Simulation summary

initially bare ZrN(100), after replacing 2.4 N per nm² by 2 O each, 0.84 nm² cell by r2SCAN+rVV10 (remark: a rebuilt layer, which a real surface needn't reach; from a provisional projection) -> average O–Zr ICOHP of added O bonded to 4 Zr -3.09 eV, mean ICOBI per O–Zr bond, added O with 4 Zr neighbours 0.39